Simulation summary

When Ag<sub>3</sub>PO<sub>4</sub> (I-42m) is calculated with HSE06 + SOC, the number density of carriers of each sign without doping at 900 K is 5e+15 cm^-3.

We ran r2SCAN + SOC on Ag<sub>2</sub>MgO<sub>4</sub> (I4<sub>1</sub>/a) (remark: The undoped crystal's own electrons and holes change the coefficient by 10 μV/K or more up to 10¹⁸ per cm³ at 900 K, and the second set's often at heavier doping and lower temperature too. Those values hang on the gap, and on giving electrons and holes the same relaxation time. r2SCAN usually makes a gap too narrow; The holes are so heavy that they may hop rather than move in bands, which the calculation assumes) and found that its number density of carriers of each sign without doping at 900 K is 2.7e+17 cm^-3.

When Ba<sub>2</sub>Pt<sub>3</sub>O<sub>8</sub> (C2/m) is calculated with r2SCAN + SOC (remark: The undoped crystal's own electrons and holes change the coefficient by 10 μV/K or more up to 10¹⁸ per cm³ at 900 K, and the second set's often at heavier doping and lower temperature too. Those values hang on the gap, and on giving electrons and holes the same relaxation time. r2SCAN usually makes a gap too narrow. HSE06 gives these bands a gap of 2.56 eV), the number density of carriers of each sign without doping at 600 K is 5.2e+15 cm^-3 and the number density of carriers of each sign without doping at 900 K is 4.7e+17 cm^-3.

We ran hybrid DFT (HSE06) on ErZnAsO (P4/nmm) and found that its number density of carriers of each sign without doping at 900 K is 3.4e+15 cm^-3.

When CaSn4Te5 (Immm) is calculated with HSE06 + SOC, the number density of carriers of each sign without doping at 300 K is 7.4e+14 cm^-3, the number density of carriers of each sign without doping at 600 K is 1.7e+17 cm^-3 and the number density of carriers of each sign without doping at 900 K is 1.9e+18 cm^-3.

When Pt<sub>5</sub>PbSi (P4/mmm) is calculated with r2SCAN + SOC (remark: The undoped crystal's own electrons and holes change the coefficient by 10 μV/K or more up to 10²¹ per cm³ at 300 K, up to 10²¹ at 600 K and up to 10²¹ at 900 K, and the second set's often at heavier doping and lower temperature too. Those values, of which some even have their sign reversed, hang on the overlap, and on giving electrons and holes the same relaxation time. HSE06 gives these bands no gap), the number density of carriers of each sign without doping at 300 K is 1.1e+21 cm^-3, the number density of carriers of each sign without doping at 600 K is 1.1e+21 cm^-3 and the number density of carriers of each sign without doping at 900 K is 1.2e+21 cm^-3.

We ran HSE06 + SOC on Ba<sub>5</sub>PtSe<sub>4</sub> (I4/mmm) and found that its number density of carriers of each sign without doping at 900 K is 2e+15 cm^-3.

When Zr<sub>3</sub>Al<sub>4</sub>C<sub>6</sub> (R-3m) is calculated with HSE06 + SOC, the number density of carriers of each sign without doping at 300 K is 1.2e+21 cm^-3, the number density of carriers of each sign without doping at 600 K is 1.2e+21 cm^-3 and the number density of carriers of each sign without doping at 900 K is 1.2e+21 cm^-3.

When chalcostibite CuSbS<sub>2</sub> is calculated with r2SCAN + SOC (remark: The undoped crystal's own electrons and holes change the coefficient by 10 μV/K or more up to 10¹⁹ per cm³ at 900 K, and the second set's often at heavier doping and lower temperature too. Those values, of which some even have their sign reversed, hang on the gap, and on giving electrons and holes the same relaxation time. r2SCAN usually makes a gap too narrow. HSE06 gives these bands a gap of 1.60 eV), the number density of carriers of each sign without doping at 600 K is 2.6e+16 cm^-3 and the number density of carriers of each sign without doping at 900 K is 1.2e+18 cm^-3.

When Fe2VAl (Fm-3m) is calculated with r2SCAN + SOC (remark: The undoped crystal's own electrons and holes change the coefficient by 10 μV/K or more up to 10¹⁹ per cm³ at 300 K, up to 10²⁰ at 600 K and up to 10²⁰ at 900 K, and the second set's often at heavier doping and lower temperature too. Those values, of which some even have their sign reversed, hang on the gap, and on giving electrons and holes the same relaxation time), the number density of carriers of each sign without doping at 300 K is 1.8e+18 cm^-3, the number density of carriers of each sign without doping at 600 K is 2.3e+19 cm^-3 and the number density of carriers of each sign without doping at 900 K is 8e+19 cm^-3.

When NaGe<sub>3</sub>P<sub>3</sub> (Pmc2<sub>1</sub>) is calculated with HSE06 + SOC, the number density of carriers of each sign without doping at 900 K is 1.4e+15 cm^-3.

We ran HSE06 + SOC on Ag2HgSiTe3Se (Cm) and found that its number density of carriers of each sign without doping at 600 K is 4.6e+15 cm^-3 and its number density of carriers of each sign without doping at 900 K is 1.7e+17 cm^-3.

When Sc<sub>2</sub>OSe<sub>2</sub> (C2/m) is calculated with HSE06 + SOC, the number density of carriers of each sign without doping at 900 K is 7.8e+14 cm^-3.

We ran r2SCAN + SOC on Cu<sub>2</sub>CdIn<sub>2</sub>Se<sub>5</sub> (Cm) (remark: The undoped crystal's own electrons and holes change the coefficient by 10 μV/K or more up to 10¹⁹ per cm³ at 300 K, up to 10²⁰ at 600 K and up to 10²⁰ at 900 K, and the second set's often at heavier doping and lower temperature too. Those values, of which some even have their sign reversed, hang on the gap, and on giving electrons and holes the same relaxation time. r2SCAN can close a real gap. HSE06 gives these bands a gap of 0.58 eV) and found that its number density of carriers of each sign without doping at 300 K is 2.1e+18 cm^-3, its number density of carriers of each sign without doping at 600 K is 7.2e+18 cm^-3 and its number density of carriers of each sign without doping at 900 K is 1.6e+19 cm^-3.

When ordered Hg<sub>0.4</sub>Cd<sub>0.4</sub>Zn<sub>0.2</sub>Te (I-4m2) is calculated with HSE06 + SOC, the number density of carriers of each sign without doping at 300 K is 1.5e+13 cm^-3, the number density of carriers of each sign without doping at 600 K is 1.8e+16 cm^-3 and the number density of carriers of each sign without doping at 900 K is 2.7e+17 cm^-3.

We ran HSE06 + SOC on Ba<sub>3</sub>Ga<sub>2</sub>Sb<sub>4</sub> (C2/m) and found that its number density of carriers of each sign without doping at 300 K is 1.5e+20 cm^-3, its number density of carriers of each sign without doping at 600 K is 1.8e+20 cm^-3 and its number density of carriers of each sign without doping at 900 K is 2.4e+20 cm^-3.

We ran HSE06 + SOC on CdGa<sub>4</sub>As<sub>4</sub>Se (R3m) and found that its number density of carriers of each sign without doping at 600 K is 2.5e+14 cm^-3 and its number density of carriers of each sign without doping at 900 K is 1.6e+16 cm^-3.

When Ag<sub>3</sub>AsSe<sub>4</sub> (I-42m) is calculated with r2SCAN + SOC (remark: The undoped crystal's own electrons and holes change the coefficient by 10 μV/K or more up to 10¹⁹ per cm³ at 300 K, up to 10²⁰ at 600 K and up to 10²⁰ at 900 K, and the second set's often at heavier doping and lower temperature too. Those values, of which some even have their sign reversed, hang on the gap, and on giving electrons and holes the same relaxation time. r2SCAN usually makes a gap too narrow. HSE06 gives these bands a gap of 0.56 eV), the number density of carriers of each sign without doping at 300 K is 9.2e+17 cm^-3, the number density of carriers of each sign without doping at 600 K is 6.5e+18 cm^-3 and the number density of carriers of each sign without doping at 900 K is 2.9e+19 cm^-3.

When BiTeI (P3m1) is calculated with r2SCAN + SOC (remark: The undoped crystal's own electrons and holes change the coefficient by 10 μV/K or more up to 10¹⁹ per cm³ at 600 K and up to 10¹⁹ at 900 K, and the second set's often at heavier doping and lower temperature too. Those values, of which some even have their sign reversed, hang on the gap, and on giving electrons and holes the same relaxation time. r2SCAN usually makes a gap too narrow. HSE06 gives these bands a gap of 0.44 eV), the number density of carriers of each sign without doping at 300 K is 1.1e+16 cm^-3, the number density of carriers of each sign without doping at 600 K is 9.1e+17 cm^-3 and the number density of carriers of each sign without doping at 900 K is 5.9e+18 cm^-3.

We ran r2SCAN + SOC on Ag<sub>2</sub>BeGeSe<sub>4</sub> (I-4) (remark: The undoped crystal's own electrons and holes change the coefficient by 10 μV/K or more up to 10¹⁸ per cm³ at 900 K, and the second set's often at heavier doping and lower temperature too. Those values hang on the gap, and on giving electrons and holes the same relaxation time. r2SCAN usually makes a gap too narrow. HSE06 gives these bands a gap of 1.63 eV) and found that its number density of carriers of each sign without doping at 600 K is 6.4e+14 cm^-3 and its number density of carriers of each sign without doping at 900 K is 6.3e+16 cm^-3.

We ran r2SCAN + SOC on Hg<sub>3</sub>SeS<sub>2</sub> (Cmc2<sub>1</sub>) (remark: The undoped crystal's own electrons and holes change the coefficient by 10 μV/K or more up to 10¹⁹ per cm³ at 300 K, up to 10²⁰ at 600 K and up to 10²⁰ at 900 K, and the second set's often at heavier doping and lower temperature too. Those values, of which some even have their sign reversed, hang on the gap, and on giving electrons and holes the same relaxation time. r2SCAN can close a real gap. HSE06 gives these bands a gap of 0.23 eV) and found that its number density of carriers of each sign without doping at 300 K is 1.9e+18 cm^-3, its number density of carriers of each sign without doping at 600 K is 6.4e+18 cm^-3 and its number density of carriers of each sign without doping at 900 K is 1.4e+19 cm^-3.

When Ta<sub>4</sub>Co<sub>5</sub>As<sub>5</sub> (I-4) is calculated with HSE06 + SOC, the number density of carriers of each sign without doping at 900 K is 1.7e+16 cm^-3.

When Ag5ScF8 (C2) is calculated with r2SCAN + SOC (remark: The undoped crystal's own electrons and holes change the coefficient by 10 μV/K or more up to 10¹⁹ per cm³ at 900 K, and the second set's often at heavier doping and lower temperature too. Those values, of which some even have their sign reversed, hang on the gap, and on giving electrons and holes the same relaxation time. r2SCAN usually makes a gap too narrow. HSE06 gives these bands a gap of 2.71 eV; The holes are so heavy that they may hop rather than move in bands, which the calculation assumes), the number density of carriers of each sign without doping at 900 K is 1.4e+17 cm^-3.

When ZrGeTeSe<sub>3</sub> (Cmc2<sub>1</sub>) is calculated with HSE06 + SOC, the number density of carriers of each sign without doping at 600 K is 1.2e+16 cm^-3 and the number density of carriers of each sign without doping at 900 K is 3.8e+17 cm^-3.